r2SCAN run on Si(100)-(2×1), with one Cl on each dimer atom, recoil ejection of SiCl from the surface, kick 50° from the outward normal at a random open azimuth to the group SiCl as a whole, which has 3 Si-Si bonds to the surface and whose Si lies 1.94 Å below the highest atom, 1.18 nm² cell at 0 K (remark: Bader's method divides the host's own bonds unreliably) finished: Bader charge of the kicked Si (before the kick) = 0.67 e, mean Bader charge of the Si bonded to it (before the kick) = 0.28 e
r2SCAN run on H-capped Si0.5Ge0.5(100)-(2×1) surface (one H per dimer atom) in which 4.9 H per nm² have been exchanged for F, recoil ejection of SiF2 from the surface, SiF2 group with 2 Si–Si bonds to the solid and its Si at 3.01 Å below the outermost atom, launched as a whole along the outward normal, 1.22 nm² surface cell, T = 0 K (remark: Bader's method divides the host's own bonds unreliably) finished: Bader charge of the kicked Si (before the kick) = 1.41 e, mean Bader charge of the Si bonded to it (before the kick) = 0.21 e